First-principles data

KPt₂S₃ (R3̄m, #166) | r²SCAN+rVV10 | heat of formation -0.8 eV atom⁻¹
BiIn₂Te₃ (Immm, #71), point defect Brᵢ | r²SCAN+rVV10 | ΔM_tot of the cell on adding one Br atom 0.00 μ_B